We ran GGA-PBEsol on Ge-site Bi (BiGe) (5-fold site) in BaPtGe3 (space group I4mm) (sublattice concentration 1/15) and found that its density of states within about 0.4 eV of the Fermi level is 0.330 states/eV per atom.
We ran r²SCAN on Mg8NiPd5Cu2 (space group P2/m) and found that its density of states within about 0.4 eV of the Fermi level is 0.378 states/eV per atom and its energy of mixing from Mg4Pd3Cu and Mg4Ni3Cu in the R-3m structure is 4.973 meV/atom.
We ran r²SCAN on CoRuCuAl3 (space group I4/mmm) (remark: doubtful: the average over energy may be far from the value at the Fermi level itself, and can even change the other way) and found that its density of states within about 0.4 eV of the Fermi level is 0.305 states/eV per atom.
We ran GGA-PBEsol on ytterbium nickel borocarbide (space group I4/mmm) and found that its density of states within about 0.4 eV of the Fermi level is 1.698 states/eV per atom.
We ran SOGGA on Fe15Co (space group Pm-3m) and found that its density of states within about 0.4 eV of the Fermi level is 0.897 states/eV per atom, its spin polarisation near the Fermi level is 29.29 % and its largest spin moment on one atom is 2.231 μB.
We ran optB88-vdW on a neutral Pd interstitial (Pd(i)) in palladium monotelluride (space group R3m) (simulation box of 30 atoms) and found that its density of states within about 0.4 eV of the Fermi level is 0.475 states/eV per atom.
When Mg4RhAg (space group P4/mmm) is calculated with GGA-PBEsol, the density of states within about 0.4 eV of the Fermi level is 0.301 states/eV per atom.
We ran GGA-PBEsol on neutral interstitial O (O(i)) in ScPdIn5 (space group P4/mmm) (simulation box of 28 atoms) and found that its density of states within about 0.4 eV of the Fermi level is 0.384 states/eV per atom.
When a neutral Zr vacancy (VZr) (11-fold site) in Zr6CoSe2 (space group P31m) (simulation box of 27 atoms) is calculated with r²SCAN, the density of states within about 0.4 eV of the Fermi level is 0.731 states/eV per atom.
We ran r²SCAN+SOC on a neutral Ir vacancy (VIr) in Zr2IrNi3Si4 (space group P-4m2) (simulation box of 40 atoms) and found that its density of states within about 0.4 eV of the Fermi level is 0.363 states/eV per atom.
We ran r²SCAN on Zr substituting for Ta in TaW6Mo (space group P4/mmm) (1 in 4) and found that its density of states within about 0.4 eV of the Fermi level is 0.388 states/eV per atom.
We ran GGA-PBEsol on GaAlAs2 (space group P-3m1) and found that its density of states within about 0.4 eV of the Fermi level is 0.373 states/eV per atom.
When Sb-site Ga (GaSb) in Sc4CuC2Sb (space group P-6m2) (sublattice concentration 1/4) is calculated with r²SCAN+SOC, the density of states within about 0.4 eV of the Fermi level is 0.466 states/eV per atom.
We ran GGA-PBEsol on a neutral Ni-on-Al antisite (site 4 of 6) in Ti4NiAgAl6 (space group Imm2) (24-atom cell) and found that its density of states within about 0.4 eV of the Fermi level is 0.747 states/eV per atom.
When Ge2Si5C (space group P3m1) is calculated with GGA-PBEsol, the density of states within about 0.4 eV of the Fermi level is 0.101 states/eV per atom.
When Co-site Ni (NiCo) (site 2 of 2) in Co6HfZr2Si6 (space group I4/mmm) (4.17% Ni-doped) is calculated with r²SCAN, the density of states within about 0.4 eV of the Fermi level is 0.503 states/eV per atom.
We ran AM05 on VNi3Se4 (space group P-43m) and found that its density of states within about 0.4 eV of the Fermi level is 0.879 states/eV per atom.
When a neutral Ca-on-Pt antisite in Ca2PtNiN (space group P4/mmm) (30-atom cell) is calculated with vdW-DF, the density of states within about 0.4 eV of the Fermi level is 0.474 states/eV per atom.
We ran vdW-DF3-opt1 on 1T-SiTe2 (space group P-3m1) (remark: doubtful) and found that its density of states within about 0.4 eV of the Fermi level is 0.441 states/eV per atom.
When eta-Ti4Ni2O is calculated with r²SCAN+rVV10, the density of states within about 0.4 eV of the Fermi level is 0.758 states/eV per atom, the spin polarisation near the Fermi level is 20.99 % and the largest spin moment on one atom is 0.445 μB.
When Nb-site vanadium in Nb2In (space group I4/mmm) (sublattice concentration 1/18) is calculated with r²SCAN, the density of states within about 0.4 eV of the Fermi level is 0.811 states/eV per atom.
We ran GGA-PBEsol on Hf-site Zr (ZrHf) in ScHfRuCo (space group P4mm) (sublattice concentration 1/8) and found that its density of states within about 0.4 eV of the Fermi level is 0.456 states/eV per atom and its largest spin moment on one atom is 0.000 μB.
We ran MGGAC on Nb-site Hf (HfNb) in Ta4NbW5 (space group P4/mmm) (sublattice concentration 1/4) and found that its density of states within about 0.4 eV of the Fermi level is 0.783 states/eV per atom.
We ran r²SCAN on In-site Si (SiIn) (next to 4 N) in In4N3As (space group Cm) (sublattice concentration 1/16) and found that its density of states within about 0.4 eV of the Fermi level is 0.106 states/eV per atom.